Compound	Space group	System	expt.	Method	Computed VBM–CBM gap [eV]
Cu3O4Sn	Pmm2	-	-	HSE06 hybrid DFT	0.0
Cl4K2Ni	I4/mmm	-	-	PBEsol+DMFT	4.6
NiY2Zn	P2_1/m	-1.6% uniaxial strain along [001]	-	mBEEF	0.0
CoH6Rb3	Fm-3m	+1.2% biaxial strain in the (111) plane	-	B1WC	3.9
NaCl-type cadmium telluride	-	+0.75% biaxial strain in the (111) plane	unstrained CdTe (F-43m): band gap 1.56 eV (bulk)	LAK	0.0
GeS4Sc6Sn	C2/m	+1% uniaxial strain along [010]	-	DFT (PBEsol)	0.0
CGe3Pb8	P3m1	-	-	N12-SX	0.0
hafnium oxysulfide (HfOS)	P2_13	-3% uniaxial strain along [001]	-	HSE06@PBE	3.9
ordered In0.875Ga0.125Sb	P-4m2	+0.8% uniaxial strain along [110]	-	SCAN	0.0
Cd5ZnSe5Te	P3	-	-	HSE06 hybrid DFT	1.5
α-PbO	P4/nmm	+2.25% shear strain between [100] and [001]	unstrained PbO (α-PbO litharge, tetragonal, P4/nmm): band gap 1.92 eV	HISS	2.2
Al2AsGa3P4	R3m	-	-	r2SCAN meta-GGA	1.6